[DFT (LDA)] SnHfO4 (Cc) (remark: doubtful): harmonic mean of the directional hole effective masses = 4.353 m_e
[GFN1-xTB (tight binding)] GeSiC (Ima2), pressurized to 3 GPa (remark: doubtful: it relaxed to a cell whose proportions differ from the given one's by over 8%): average DOS within approximately ±0.2 eV of the Fermi level = 0.264 states/eV per atom
[r2SCAN+rVV10] Mo2Se (P-3m1), at the lattice parameters of Bi2Se: average DOS within approximately ±0.2 eV of the Fermi level = 1.155 states/eV per atom
[DFT (r2SCAN)] orthorhombic magnesium silicon nitride, pressurized to 6 GPa: electron effective mass m* = 0.37 m_e
[hybrid DFT (HSE06)] Ta3In2Se6 (R32) (remark: doubtful: this method may have relaxed the cell to another structure than the given one): cell volume per atom = 24.5 Å³ per atom
[hybrid DFT (HSE06)] MgCdZn4Se6 (P3m1): electron effective mass m* = 0.14 m_e
[DFT-PBEsol] TaNbN2 (Imm2): lowest optical phonon frequency at Γ (imaginary shown as negative) = 195.8 cm-1
[hybrid DFT (HSE06)] SbInO3 (Pnma): length of lattice vector a = 6.141 Å, b lattice parameter = 7.990 Å, c = 5.467 Å, density = 7.047 g/cm^3, nearest-neighbor distance averaged over all atoms = 2.053 Å, distance from antimony to the closest atom in its first coordination shell = 2.004 Å
[hybrid DFT (HSE06)] RbKCdTe (F-43m): lowest optical phonon frequency at Γ (imaginary shown as negative) = 40.37 cm-1
[MACE-MPA-0 (machine-learned potential)] ScZn5 (P6/mmm): elastic stiffness c44 = 57.32 GPa, Voigt-Reuss-Hill Poisson ratio ν_VRH = 0.230, longitudinal wave speed cL in a polycrystal = 4.821 km s⁻¹, speed of sound (shear waves, polycrystal) = 2.856 km s⁻¹, Debye temperature ΘD from the average sound velocity = 374.1 K
[SOGGA] Cd3HgS3Se (P4/mmm): power reflection coefficient at 589 nm = 33.95 %, refractive index at 589 nm = 3.720, extinction coefficient k at 589 nm = 0.501, refractive index at 193 nm = 1.230, extinction coefficient k at 193 nm = 1.776
[SevenNet-l3i5 (machine-learned potential)] Fe3Zn (Fm-3m) (remark: without LO-TO splitting): highest-frequency Γ mode without LO–TO splitting = 255 cm-1
[DFT (r2SCAN)] SnSiC4N8 (P-43m): length of lattice vector a = 6.968 Å, density = 1.506 g/cm^3, nearest-neighbor distance averaged over all atoms = 1.291 Å
[optPBE-vdW] Co3Zn2Ga (P-3m1): calculated bandgap = 0.00 eV
[DFT-PBE] La2NiGa10 (I4/mmm): length of lattice vector a = 4.380 Å, c = 26.43 Å [experiment: a = 4.292, c = 26.41 Å (Ce2NiGa10 type)]
[revM11] BTe (P-3m1): calculated Eg^dir = 7.626 eV, optical transition energy (median) = 10.05 eV